Calculated properties

When RuO(tmm) adsorbed on Ru(10-11) (tmm: trimethylenemethane) is calculated with optB88-vdW//rev-vdW-DF2 (remark: the same calculation in rev-vdW-DF2 missed its lab check), the ΔE<sub>form</sub> (ref. Ru(s), CH<sub>4</sub>(g), H<sub>2</sub>O(g), H<sub>2</sub>(g)) is 2.32 eV.